According to HSE12s, a 2D sheet of ZrSnSe4 has an electron affinity χ of 5.55 eV.
According to HISS, a 2D sheet of Hf2SnS5Se (Cm, No. 8) (2-layer slab) (remark: doubtful) has an electron affinity χ of 5.43 eV.
According to HSE12, a 2D sheet of PtPd2Te3Se3 (remark: doubtful) has an electron affinity χ of 3.88 eV.
According to LDA, the (100) surface of Ga2BAs2Sb (Imm2) (9.7 Å film) has an electron affinity χ of 4.39 eV.
According to HISS, the (11-20) facet of RbNaPb2As2 (P3m1, No. 156) (4.3 Å slab) has an electron affinity χ of 1.94 eV.
At the HSE06 level, the (101) facet of Li4SSe (P4/mmm, No. 123) (13.4 Å slab) shows an electron affinity χ of 1.02 eV.
At the r2SCAN+D3(BJ)-ATM+SOC level, a 2D sheet of Hf2ZrSnS8 (C2/m, No. 12) (3-layer slab) shows an electron affinity χ of 5.59 eV.
According to optPBE-vdW, a neutral vacant chromium site in a sheet of LiCrBr4 (36-atom simulation cell) has an electron affinity χ of 6.67 eV.
At the PBEsol+D3(BJ) level, a 2D sheet of InGaSSe (P3m1, No. 156) (4-layer slab) (remark: doubtful) shows an electron affinity χ of 4.56 eV.
At the WC level, the (100) surface of LiAg3Cl4 (I-42m) (14.5 Å film) shows an electron affinity χ of 5.20 eV.
At the PBEsol level, the (100) facet of AgHg2AlS4 (I-42m, No. 121) (14.4 Å slab) shows an electron affinity χ of 5.21 eV.
According to HSEsol, the (100) facet of In2PSb (C2, No. 5) (4.4 Å slab) (remark: doubtful: the k-mesh, or the interpolation on it, may be too coarse) has an electron affinity χ of 3.36 eV.
According to PBEsol, a slab model of the (001) surface of CdHfF6 (thickness ~8 Å, Cl replacing the outermost F atoms) has an electron affinity χ of 4.67 eV.
According to HISS, the (010) surface of YMoN3 (P21/m) (3.6 Å film) has an electron affinity χ of 2.27 eV.
According to r2SCAN-L, a 2D sheet of Sn4SSe7 (Cm, No. 8) (2-layer slab) (remark: doubtful) has an electron affinity χ of 5.10 eV.
According to mBEEF, the (110) surface of Pb3Sn3SeTe5 (P2/m) (11.6 Å film) has an electron affinity χ of 4.24 eV.
According to optB86b-vdW, the (100) surface of BeGeN2 (Pna21) (12.9 Å film) has an electron affinity χ of 4.17 eV.
According to TASK, the (010) facet of Ga2AlP3 (Cc, No. 9) (17.3 Å slab) has an electron affinity χ of 3.81 eV.
According to TASK, the (10-11) facet of hexagonal diamond silicon (P6_3/mmc, No. 194) (slab thickness 4.4 Å, H-passivated) has an electron affinity χ of 2.93 eV.
According to HSE12, a sheet of In2Sb2Se3Te3 (C2/m) (2 layers) has an electron affinity χ of 4.64 eV.
At the SCAN+rVV10 level, the (010) facet of Cd3Hg2Se2Te3 (Cm, No. 8) (4.5 Å slab) shows an electron affinity χ of 3.81 eV.
At the PBEsol level, the (110) facet of Pb3Sn2SeTe4 (I4/mmm, No. 139) (12.6 Å slab) shows an electron affinity χ of 3.78 eV.
According to PBEsol, the (001) facet of lithium cadmium borate (LiCdBO3) (P-1, No. 2) (16.5 Å slab) has an electron affinity χ of 3.40 eV.
According to PBEsol, the (110) facet of RuAsSe (P2_1/c, No. 14) (8.2 Å slab) has an electron affinity χ of 4.81 eV.